DFT results

When a substitutional copper impurity at the titanium site in rutile (titania) (charge -1, spin 1, about D2h symmetry, nucleus: Cu with 6 O at 1.99 Å, part of the defect and with the most spin) is calculated with DFT-HSE06 (remark: transition-metal guests' couplings missed their lab check; much of the isotropic part may be the PAW potential's error; the orbital term is left out, and may be large), the principal ⁶³Cu hyperfine value (smallest in size) is -242 MHz, the principal ⁶³Cu hyperfine value (middle in size) is -265 MHz, the principal ⁶³Cu hyperfine value (largest in size) is -311 MHz and the core-polarization part of the isotropic ⁶³Cu hyperfine coupling is -168 MHz.
We ran DFT-HSE06 on a substitutional copper impurity at the silicon site in 4H-silicon carbide in P6₃mc, #186 (4H polytype, charge 0, spin 3/2, on the hexagonal site of Si, about C3v symmetry, nucleus: Cu with 4 C at 2.01 to 2.02 Å, part of the defect and with the most spin) (remark: transition-metal guests' couplings missed their lab check; much of the isotropic part may be the PAW potential's error; the orbital term is left out, and may be large) and found that its principal ⁶³Cu hyperfine value (smallest in size) is -158 MHz, its principal ⁶³Cu hyperfine value (middle in size) is -159 MHz, its principal ⁶³Cu hyperfine value (largest in size) is -159 MHz and its core-polarization part of the isotropic ⁶³Cu hyperfine coupling is -42.2 MHz.
When a copper substitutional in diamond (carbon) (charge 0, spin 3/2, about Td symmetry, nucleus: Cu with 4 C at 1.79 Å, part of the defect and with the most spin) is calculated with DFT-HSE06 (remark: transition-metal guests' couplings missed their lab check; much of the isotropic part may be the PAW potential's error; the orbital term is left out, and may be large), the principal ⁶³Cu hyperfine value (smallest in size) is -164 MHz, the principal ⁶³Cu hyperfine value (middle in size) is -164 MHz, the principal ⁶³Cu hyperfine value (largest in size) is -164 MHz and the core-polarization part of the isotropic ⁶³Cu hyperfine coupling is -32.3 MHz.
We ran DFT-HSE06 on a substitutional copper impurity at the silicon site in disilicon dinitride oxide in Cmc2₁, #36 (charge 0, spin 3/2, about C1 symmetry, nucleus: Cu with 1 O at 1.81 Å and 3 N at 1.87 to 1.89 Å, part of the defect and with the most spin) (remark: transition-metal guests' couplings missed their lab check; much of the isotropic part may be the PAW potential's error; the orbital term is left out, and may be large) and found that its principal ⁶³Cu hyperfine value (smallest in size) is -81.2 MHz, its principal ⁶³Cu hyperfine value (middle in size) is -157 MHz, its principal ⁶³Cu hyperfine value (largest in size) is -216 MHz and its core-polarization part of the isotropic ⁶³Cu hyperfine coupling is -89.4 MHz.
When the vacancy–copper complex (Va_Zn–Cu_Zn) in zinc(II) oxide (charge 0, spin 3/2, about C1 symmetry, nucleus: Cu with 4 O at 1.82 to 1.94 Å, part of the defect and with the most spin) is calculated with DFT-HSE06 (remark: transition-metal guests' couplings missed their lab check; sensitive to the k-mesh; much of the isotropic part may be the PAW potential's error; rough, as it's sensitive to the k-mesh; the orbital term is left out, and may be large), the principal ⁶³Cu hyperfine value (smallest in size) is -118 MHz, the principal ⁶³Cu hyperfine value (middle in size) is -156 MHz, the principal ⁶³Cu hyperfine value (largest in size) is -223 MHz and the core-polarization part of the isotropic ⁶³Cu hyperfine coupling is -97.6 MHz.